Calculated properties

Formula  Space group  System  Functional  Remark  Result  experiment
Sr2CuSi  R3m  -  r²SCAN  -  net moment 0.00 μB per atom  -
27R-SiC  -  -  r²SCAN  -  shear modulus 202 GPa; Young's modulus 468 GPa  SiC (α (6H), P63mc): Young's modulus 450 GPa; SiC (α, P63mc): shear modulus 197 GPa
PtGa15Se40  P1  -  r2SCAN+rVV10  -  volume 25.6 Å³ per atom  -
MgCl2  Im-3m  -  r2SCAN+rVV10  -  energy of formation -1.76 eV per atom  MgCl2 (R-3m): formation enthalpy -644 kJ/mol, or -2.22 eV/atom (298 K)
Zn2SnO4  P4_322  -  HSE06  -  calculated band gap 3.25 eV  -
ordered As2Se1.5S1.5  Pmc2_1  -  r2SCAN+rVV10  -  net moment 0.00 μB per atom  -
ThWSi2  Pnma  -  r2SCAN+rVV10  -  volume 18.9 Å³ per atom  -
Mg8ZnN6  P6_3/mcm  thallium replacing zinc  a hydrogen-like model (on r2SCAN's band mass)  a hydrogen-like estimate  defect's donor level, below the conduction-band bottom 0.02 eV; defect's deepest level, from the nearer band edge 0.02 eV  -
Ag2PbSe3  Cc  (11-2) face  r2SCAN+rVV10  -  surface energy 0.37 J/m²  -
cubic antiperovskite Ca3BiN  -  against: InP  G₀W₀@r2SCAN  -  calculated band gap by G0W0 1.39 eV  -
BaCuSb2  P4/nmm  (101) face  r2SCAN+rVV10  -  surface energy 0.59 J/m²  -
Cu5(NH3)4(CN)6  P2_1/c  -  r2SCAN+rVV10  -  calculated band gap 1.19 eV  -